Simulation summary

underdense amorphous InGaZnO₄ of density 4.75 g/cm³, Zn atom (bonded to 3 O and 1 H; to 4 O without the defect; 1.63 Å from the defect) at an O vacancy holding one H (charge -1; as H on metal; the missing O was bonded to 1 In, 1 Ga and 1 Zn; nearest metals Zn at 1.6 Å, Ga at 2.0 Å, In at 2.5 Å, Ga at 3.2 Å and Zn at 3.7 Å) / r²SCAN (remark: such values missed their lab check; a learned potential made the glass; metals trap two of the electrons, and in HSE06 such forms are almost never as stable as charge +1) / nuclear quadrupole coupling constant C_Q of ⁶⁷Zn -19.7 MHz / asymmetry ηQ of the quadrupole coupling tensor 0.55